Simulation summary

niobium-doped 2H-MoTe2 (P63/mmc) at a doping level of 4.1×10²⁰ atoms/cm³ (3.12% Mo-site substitution), bulk layered crystal, periodic array of neutral dopants, at the undoped r2SCAN+rVV10 lattice, site symmetry -6m2 by r2SCAN+rVV10 (remark: not checked against measurements) => mean radius R_1 of the first coordination shell of Nb 2.768 Å, magnitude of the Nb off-centring from the lattice site 0.00 Å, mean undoped-host bond length at the substitution site 2.722 Å